DFT results

inward diffusion of F at the Si-terminated hexagonal MoSi2(10-11) surface, adsorbed fluorine at 9.8 atoms per nm² (7 per cell), only the most loosely bound atom leaving the adlayer, from its most favorable surface site to its most favorable site at most 2.15 Å below the surface / RPBE on rescaled rev-vdW-DF2 geometries (remark: not checked against measurements; metastable, as a structure with a displaced host atom lies lower; a whole plane shifted sideways, so it may depend on the slab's size; the saddle leads to a state with another adatom moved; not the effective barrier, as the route passes a lower minimum that would trap the atom) / transition-state energy relative to the initial state, excluding zero-point energy 4.12 eV